Simulation summary

F at the Σ13 (510)[001] STGB in bcc W, lowest-energy site, one solute atom per 0.77 nm² by r2SCAN meta-GGA => closest F-W separation at the solute atom 2.11 angstrom, F solute charge from Bader analysis -0.83 e, Voronoi volume of the F solute 14.9 Å^3